Simulation summary

Calculations on 4H-SiC (P63mc) with Te on 2.78% of the Si sites (1.3×10²¹ cm⁻³) (periodic array of neutral dopants, site beside 4 C (quasi-cubic), at the undoped r2SCAN lattice, site symmetry m, no spin-orbit coupling) with TASK on r2SCAN geometries (remark: not checked against measurements; another form is close in energy, and other methods may prefer it) yield a computed ⟨E⟩ − E_v of the impurity band in the bandgap of 2.06 eV, a computed lowest energy of the dopant-induced band in the gap, referenced to the top of the valence band of 1.86 eV, a computed highest energy of the in-gap dopant band relative to the VB edge of 2.28 eV, an electron filling of the in-gap dopant band of 100 %, a Te-projected weight of the in-gap impurity band of 32 % and a contribution of the atoms neighboring Te to the in-gap impurity band of 34 %.